Calculated properties

Formula & Space group & System & Theory & Remark & net spin moment [μB/atom] & measured \\
\hline
B$_4$FeW & Immm & - & PBEsol+SOC & - & 0.41 & - \\
NaMnCl3 & R-3 & - & PBEsol+U+SOC & - & 1.00 & - \\
α-O$_4$Sr$_2$V & - & +2.4% biaxial (100) strain at constant perpendicular cell length & DFT-r2SCAN & - & 0.14 & - \\
YNiSb & P63/mmc & on the lattice of YNiAs & TPSS & - & 0.00 & - \\
Ir$_2$O$_6$Sr & P$\bar{3}$1m & strained +5.4% in shear between [11$\bar{2}$0] and [1$\bar{1}$00] & DFT-r2SCAN & - & 0.23 & - \\
MoS$_4$Se$_2$V$_2$ & P$\bar{3}$m1 & - & rVV10+SOC & - & 0.16 & - \\
CoNiO$_2$Te$_2$ & P4mm & (001) plane strained biaxially by +2.4% & DFT-r2SCAN & doubtful: the cells may be in different spin or electronic states, so their differences needn't come from the stated change & 0.75 & - \\
rhombohedral AuCrS2 & R-3m & under biaxial strain of +2% in the (10-10) plane, other dimensions fixed & mBEEF & - & 0.00 & - \\
MoSi$_6$Zr & P4/mmm & lattice fixed to that of ZrMoAl$_6$ & DFT-PBEsol & - & 0.05 & - \\
MoRu3Co2 & P-6m2 & - & DFT-HSE06 & - & 1.07 & - \\
L12 trinickel aluminide & - & - & HISS & - & 0.30 & saturation moment per atom = 0.0575 μB (L12) \\
Cu$_2$Ni$_5$Pd & I4/mmm & - & HSE12s & - & 0.72 & - \\